DFT results

Within DFT-r2SCAN, Eu2Mg17 (P63/mmc) is found to have a net moment of 0.0 μB per atom.